a Si vacancy with added 3 H near the interface of SiO2 on the polar faces of 4H-SiC (0.7 Å into the 4H-SiC from interface 1, the Si face, (0001), of 4H-SiC against SiO2) was studied in hybrid DFT (HSE06) (remark: one site in one model; the defect moves or rebonds away from this site; includes a wider rearrangement of the stack; not checked against measurements), where its reaction energy of defect passivation against molecular H₂, with the Fermi level half the band gap above the 4H-SiC valence band edge (positive if endothermic, negative if exothermic) equals -3.96 eV. a Si vacancy with added 2 H near the interface of HfO2/SiO2 on Si(001) (at a depth of 3.0 Å in Si, measured from interface 1 between its upper (001) face and SiO₂) was studied in HISS (remark: one site in one model; a nearby site is lower; a lower state of another sort isn't counted; not checked against measurements), where its ΔE_rxn for passivation (ref. molecular H₂, EF at Si midgap, neg. = exothermic) equals -2.18 eV. Within HISS, C on N's site with added H near the interface of Al2O3 on GaN(0001) (distance from interface 1 4.1 Å, within GaN, (0001) Ga-face in contact with Al₂O₃) (remark: one site in one model; not checked against measurements) is found to have a ΔE_rxn for passivation at EF = (EC + EV)/2 of GaN (molecular H₂ reservoir, negative = exothermic) of -0.23 eV. N on O's site with added H near the interface of amorphous Al2O3 on β-Ga2O3(-201) (site 1.1 Å deep in the β-Ga₂O₃ layer from interface 1) was studied in hybrid DFT (HSE06) (remark: one site in one model; not checked against measurements), where its passivation reaction energy (negative if exothermic) exchanging atoms with H2 molecules (Fermi level at mid-gap of β-Ga2O3) equals -1.97 eV. Within DFT (r2SCAN), V_O–2H complex near the interface of a-HfO₂ on a-InGa₃Zn₂O₈ (d_int = 0.7 Å (in a-InGa₃Zn₂O₈, from interface #1)) (remark: one site in one model; a nearby site is lower; a lower state of another sort isn't counted; a lower structure may be missing; the passivant doesn't stay bonded at the defect; includes a wider rearrangement of the stack; not checked against measurements) is found to have a passivation reaction energy referenced to H₂ molecules, with the Fermi level at mid-gap of amorphous InGa₃Zn₂O₈ (negative = exothermic) of -2.55 eV. Within r²SCAN+rVV10, the O-centered Al₂O dangling bond near the monolayer WSe₂–amorphous Al₂O₃ interface after H addition (d_int = 1.3 Å (in a-Al₂O₃, from interface #1)) (remark: one site in one model; a lower structure may be missing; not checked against measurements) is found to have a ΔE_rxn for passivation against H₂ molecules at a mid-gap EF of monolayer WSe₂ (negative exothermic) of -0.82 eV. Within hybrid DFT (HSE06), oxygen vacancy with incorporated hydrogen near the interface between amorphous HfO₂ and the amorphous Al₂O₃ beneath it (d_int = 0.1 Å (in a-Al₂O₃, from interface #1)) (remark: one site in one model; the defect moves or rebonds away from this site; a lower structure may be missing; the passivant doesn't stay bonded at the defect; its depth differs with its charge; not checked against measurements) is found to have a passivation reaction energy referenced to H₂ molecules, with the Fermi level at mid-gap of amorphous HfO₂ (negative = exothermic) of -0.22 eV. Within hybrid DFT (HSE06), an O vacancy with added 2 H near the interface of amorphous SiO₂ on amorphous InGaZnO₄ (model 2) (d_int = 1.2 Å (in a-InGaZnO₄, from interface #1)) (remark: one site in one model; the defect moves or rebonds away from this site; an unsure charge correction; a lower structure may be missing; the passivant doesn't stay bonded at the defect; not checked against measurements) is found to have a passivation reaction energy referenced to H₂ molecules, with the Fermi level at mid-gap of amorphous InGaZnO₄ (negative = exothermic) of -2.95 eV. Within HISS, V_Si + 4 H near the Si₄O₅N₂/Si(001) interface (at a depth of 3.4 Å in the Si from interface 1) (remark: one site in one model; a nearby site is lower; a lower state of another sort isn't counted; a broken-symmetry spin state; not checked against measurements) is found to have a ΔE_rxn for passivation (ref. molecular H₂, EF at Si midgap, neg. = exothermic) of -4.10 eV.